| Formula | System | Method | Remark | Result |
|---|---|---|---|---|
| adsorbate-free diamond(001)-2×1 | neutral Sn atom on C's site, 1.01 nm² cell | rev-vdW-DF2//r2SCAN+rVV10 | r2SCAN+rVV10 missed its lab check; a structure isn't fully relaxed; includes a rearrangement of the surface; its electronic state is in doubt | segregation energy from layer 9 to the surface layer, negative if favorable -12.60 eV |
| clean Si(001)-2×1, strained by −1.5% in its plane | neutral S atom on Si's site, 2.29 nm² cell | r2SCAN+rVV10 | this method missed its lab check; may include the trapping of the dopant's carrier | segregation energy from layer 9 to the surface layer, negative if favorable -3.18 eV; segregation energy from the ninth to the second atomic layer, negative if favourable -1.30 eV; segregation energy to the 3rd atomic layer from the 9th, between the dimer rows (negative = energetically favored) -0.20 eV |
| Ge(001)-(2×1):H | neutral Bi atom on Ge's site, 1.28 nm² cell | HSE06-D3(BJ)//r2SCAN+rVV10 | r2SCAN+rVV10 missed its lab check; includes a rearrangement of the surface | segregation energy from layer 9 to the surface layer, negative if favorable -0.36 eV |
| H-covered Si(001)-2×1, strained by +3.0% in its plane | neutral Bi atom on Si's site, 2.51 nm² cell | RPBE//r2SCAN+rVV10 | r2SCAN+rVV10 missed its lab check | segregation energy from layer 9 to the surface layer, negative if favorable 0.23 eV; segregation energy from the ninth to the second atomic layer, negative if favourable -0.33 eV; segregation energy to the 3rd atomic layer from the 9th, between the dimer rows (negative = energetically favored) -0.29 eV; segregation energy from layer 9 to layer 3 (beneath a dimer row), negative if favorable 0.10 eV; energy change on moving the atom from the ninth to the fourth layer, between dimer rows -0.14 eV; segregation energy from layer 9 to layer 4 (beneath a dimer row), negative if favorable 0.20 eV |